First-principles data

HSE06 run on AgGaOS (space group P21/c, #14) finished: computed least direct gap = 2.07 eV
HSE06 run on perovskite CaHfO3 finished: computed least direct gap = 6.15 eV, computed band gap with spin-orbit coupling = 6.09 eV, density = 6.96 g/cm³, energy above competing phases = -34 meV/atom
HSE06 run on pyrochlore Y2Hf2O7 (space group Fd-3m, #227) finished: computed least direct gap = 4.77 eV
HSE06 run on LaYO3 (space group Ibca, #73) finished: computed least direct gap = 5.24 eV, computed band gap with spin-orbit coupling = 5.22 eV, density = 5.55 g/cm³, energy above competing phases = 32 meV/atom